| crystal | symmetry | case | method | remark | result |
|---|---|---|---|---|---|
| TaNb2Mo3 | P2/m | (001) in-plane biaxial strain of -0.5% | GGA-PBEsol | - | density of electronic states g(E) within roughly 0.2 eV on either side of the Fermi level 0.626 states/eV per atom; total energy per atom referenced to zero strain 0.838 meV atom⁻¹; average in-plane normal stress (+ tensile, − compressive) -1.370 GPa |
| ReFe | Pmma | cell parameters taken from MnFe | HSE | - | density of electronic states g(E) within roughly 0.2 eV on either side of the Fermi level 0.527 states/eV per atom; average Fermi velocity 6.650 10⁵ m/s |
| FeNiPt6 | I4/mmm | - | DFT-LDA | - | density of electronic states g(E) within roughly 0.2 eV on either side of the Fermi level 1.051 states/eV per atom; DOS spin polarization near EF -10.57 %; largest local spin magnetic moment μ_spin 3.154 μB |
| CdZr2Mo | P4/mmm | - | GGA-PBEsol | - | density of electronic states g(E) within roughly 0.2 eV on either side of the Fermi level 0.843 states/eV per atom |
| Ca2VO4 | I4/mmm | - | DFT-LDA | - | density of electronic states g(E) within roughly 0.2 eV on either side of the Fermi level 0.322 states/eV per atom; DOS spin polarization near EF 72.05 %; largest local spin magnetic moment μ_spin 0.691 μB |
| Lu2Ni4InSi3 | P-4m2 | - | HSE | - | density of electronic states g(E) within roughly 0.2 eV on either side of the Fermi level 0.355 states/eV per atom |
| Ca2Au3Ga | R-3m | cell parameters taken from Ca2Pd3Ga | HSE | - | density of electronic states g(E) within roughly 0.2 eV on either side of the Fermi level 0.334 states/eV per atom; polycrystalline shear modulus in the Voigt-Reuss-Hill approximation 36.75 GPa; E_Hill 100.1 GPa; single-crystal elastic constant C11 164.5 GPa; single-crystal elastic constant C12 89.37 GPa; single-crystal elastic constant C13 96.29 GPa |
| Sn4SiC5 | R3m | - | rev-vdW-DF2 | - | density of electronic states g(E) within roughly 0.2 eV on either side of the Fermi level 0.199 states/eV per atom |
| RhCu5 | R32 | - | HSE | - | density of electronic states g(E) within roughly 0.2 eV on either side of the Fermi level 0.302 states/eV per atom |
| Ag3In4Sn | P4mm | cell parameters taken from Ni3In4Sn | TPSS | doubtful | density of electronic states g(E) within roughly 0.2 eV on either side of the Fermi level 0.323 states/eV per atom |
| ordered Mo0.25W0.75 | Cmcm | cell parameters taken from MoCr3 | r²SCAN | - | density of electronic states g(E) within roughly 0.2 eV on either side of the Fermi level 0.451 states/eV per atom |
| RuIrNi3Al5 | P4mm | - | DFT-LDA | - | density of electronic states g(E) within roughly 0.2 eV on either side of the Fermi level 0.436 states/eV per atom |
| ordered La2GeS0.5Se0.5 | Cmmm | at 1 GPa | HSE | - | density of electronic states g(E) within roughly 0.2 eV on either side of the Fermi level 0.170 states/eV per atom |
| Fe2Li6CuAg | Cm | on the lattice of Fe2Pd6CuAg | v2-sregTM | - | density of electronic states g(E) within roughly 0.2 eV on either side of the Fermi level 0.470 states/eV per atom; DOS spin polarization near EF -31.06 %; largest local spin magnetic moment μ_spin 2.621 μB |
| V3Al2C2N3 | R3m | cell parameters taken from V3Cr2C2N3 | GGA-PBEsol | - | density of electronic states g(E) within roughly 0.2 eV on either side of the Fermi level 0.374 states/eV per atom |
| AgCu | P4/mmm | -2% [100] uniaxial strain | LAK | doubtful: the k-mesh, or the interpolation on it, may be too coarse | density of electronic states g(E) within roughly 0.2 eV on either side of the Fermi level 0.270 states/eV per atom |